formula, symmetry, method, density of states within about 0.4 eV of the Fermi energy [states/eV per atom]
As2Bi2Ni2Pd2Zr3, "Pm, no. 6", TASK, 0.320
VMo2NbS8, P2/m, LDA+U, 0.660